First-principles data

* As$_{2}$Sb$_{2}$SeTe$_{5}$, nanosheet: revPBE (remark: doubtful) E$_{vac}$ − E$_{CBM}$ 4.29 eV
* alpha-PbO2-type GeO$_{2}$, (010) face, 10.8 Å thick layer: DFT (PBEsol) E$_{vac}$ − E$_{CBM}$ 6.51 eV
* antifluorite SnMg$_{2}$, (110) face, 4.8 Å thick layer: PBE+D3(BJ) E$_{vac}$ − E$_{CBM}$ 3.21 eV
* orthorhombic TiO$_{2}$ (Pnma), (001) face, 9.0 Å thick layer: DFT (PBE) E$_{vac}$ − E$_{CBM}$ 3.93 eV; vs experimental value: TiO2 (phase not stated): electron affinity 4.1 eV (from conduction band minimum versus vacuum)
* 1T-SnSSe, nanosheet, 3 layers thick: PBE0@PBE (remark: doubtful) E$_{vac}$ − E$_{CBM}$ 5.26 eV
* orthorhombic CdCaF$_{4}$ (Pmmn), (100) face, 7.8 Å thick layer: PBE0@PBE E$_{vac}$ − E$_{CBM}$ 2.52 eV
* monoclinic Sn$_{2}$Sb$_{2}$Te$_{5}$ (Cm), (010) face, 12.4 Å thick layer: DFT (PBEsol) E$_{vac}$ − E$_{CBM}$ 4.08 eV
* Al$_{2}$MgH$_{8}$, neutral Al monovacancy in a sheet, 44-site supercell: HSE06@PBE (remark: doubtful) E$_{vac}$ − E$_{CBM}$ 3.96 eV